Calculated properties

Ag3PSe4 (Pmn2_1), silicon at the phosphorus position (Si_P), 1 in 4
functional: r²SCAN
calculated largest spacing between adjacent energy levels near the Fermi level: 0.939 eV
calculated energy of the lowest unoccupied state relative to the highest occupied state: 0.000 eV

La2Ni4InGa3 (P-4m2), neutral gallium antisite on the nickel site (Ga_Ni) (site 2 of 3), 30-atom cell, from the pure elements
functional: HSE06
remark: doubtful: it includes the strain energy of another functional's geometry
defect formation enthalpy ΔHf: -0.11 eV

Sr2Pd4Ga3Al (P-4m2), neutral strontium-site vacancy (V_Sr), 40-atom cell, from the pure elements
functional: rVV10
remark: doubtful: it includes the strain energy of another functional's geometry
defect formation enthalpy ΔHf: 2.71 eV

delta′-niobium(III) nitride
functional: optB88-vdW
N(E) within ~0.4 eV of EF: 0.220 states/eV per atom